[PET-OMAD-S (machine-learned potential)] NbW6Mo (P4/mmm), neutral Mo-on-Nb antisite, 32-atom cell, from the pure elements: formation energy = 0.18 eV
[HSE12] Mg2NiGa3 (No. 63), (010)-oriented surface, slab thickness = 8.5 Å (remark: doubtful: it includes the strain energy of another functional's geometry): surface energy = 1.14 J/m2
[r²SCAN+D3(BJ)] ordered SnS0.5Se1.5 (No. 156): lattice constant a = 3.784 Å, lattice constant c = 24.60 Å
[DFT (PBEsol)] Co3PdNi6 (No. 11): lowest optical phonon at the zone centre (negative if imaginary) = 113.1 cm⁻¹